- monoclinic ZrO2 (P21/c), Sr on Zr's site next to a vacancy of O, charge -1, spin 1/2, on the O site with 3 Zr at a mean 2.09 Å, about C1 symmetry, nucleus: Zr with 7 O at 2.04 to 2.29 Å, 3.53 Å from the atom with the most spin: DD-PBE0 on HSE06 geometries (remark: hardly checked against measurements for such a metal; the orbital term is left out, and may be large; the isotropic part lacks core polarization) ⁹¹Zr anisotropic hyperfine coupling constant b (A∥ = a + 2b) -0.70 MHz
- HZO (HfZrO4) (No. 7), W_Hf–V_Zr pair, polar orthorhombic phase, Hf and Zr in alternate (001) planes, charge -1, spin 1/2, about C1 symmetry, nucleus: Zr with 7 O at 2.00 to 2.29 Å, 2.13 Å from the atom with the most spin: r2SCAN on HSE06 geometries (remark: this charge is never the stable one; the isotropic part lacks core polarization; in a test radical the isotropic part was over 25% off the all-electron value) ⁹¹Zr anisotropic hyperfine coupling constant b (A∥ = a + 2b) -1.34 MHz